With DFT (PBEsol), we obtain for SrCF(010) surface (C2/m) (slab thickness = 6.1 Å) a surface energy of 0.68 J/m^2.
With DFT (PBEsol), we obtain for LaCoC(010) surface (P21/c) (slab thickness = 6.2 Å) a surface energy of 1.57 J/m^2.
Calculations on the (001) surface of Zr8Au (I4/mmm) (8.4 Å film) with r²SCAN+SOC yield a surface energy of 1.51 J/m^2.
Calculations on Mn2AuN(11-20) surface (R-3m) (slab thickness = 4.3 Å) with HSE06 hybrid DFT (remark: doubtful: it includes the strain energy of another functional's geometry) yield a surface energy of 1.14 J/m^2.
Calculations on RbNa2TaSe4(100) surface (I-42m) (slab thickness = 15.1 Å) with r2SCAN meta-GGA yield a surface energy of 0.21 J/m^2.
With PET-OMat-S (machine-learned potential), we obtain for BaZnSe2(101) surface (P42/m) (slab thickness = 12.8 Å) a surface energy of 0.25 J/m^2.
With DFT (PBEsol), we obtain for ScSe2(001) surface (C2/m) (slab thickness = 10.4 Å) a surface energy of 0.33 J/m^2.
With WC, we obtain for B3P2As(11-20) surface (P3m1) (slab thickness = 9.8 Å) (remark: doubtful: it includes the strain energy of another functional's geometry) a surface energy of 1.96 J/m^2.